First-principles data

Q: What does r²SCAN give for MnInGaAlO6 (Pna21, #33)?
A: The calculated Eg is 1.35 eV.

Task: estimate the r²SCAN result for ZrFe2Cu (Cmcm, #63).
Answer: site magnetic moment (max.) 2.63 μ_B, magnetization 0.85 T, abs(P(EF)) 37 % and ferromagnetic stabilization energy relative to the lowest competing magnetic order 20 meV per magnetic atom

Task: estimate the r2SCAN+rVV10 result for the (20-3) surface of Mg3Sb4S9 (C2/m).
Answer: specific surface energy 0.45 J/m2

Task: estimate the PET-MAD, harmonic, on a structure that the potential relaxed and DFT didn't result for WOI2 (Pmmn).
Answer: MLIP-predicted lowest ω_opt(Γ) (< 0 if imaginary) 14 cm-1, maximum phonon frequency at Γ from a machine-learned interatomic potential (no NAC) 490 cm-1, lowest vibrational wavenumber among modes that double the unit cell (machine-learned force field, negative when imaginary) 9 cm-1, most negative phonon frequency (MLIP, 0 if no imaginary modes) 0 cm-1, MLIP maximum phonon frequency 832 cm-1 and ⟨ωph⟩ (ML potential) 186 cm-1

Task: estimate the r²SCAN result for Hf3Si5 (I41/amd, #141).
Answer: ΔHf -0.64 eV atom⁻¹

Task: estimate the r²SCAN result for MgZnMo2N4 (Pm).
Answer: calculated Eg 0.79 eV

Q: What does r2SCAN+rVV10 give for CuCo2Se3 (P2/m, #10)?
A: The ΔHf is -0.24 eV atom⁻¹.

Q: What does r2SCAN+rVV10 give for Zr2Te3F2 (P2/m, #10)?
A: The ΔHf is -2.07 eV atom⁻¹.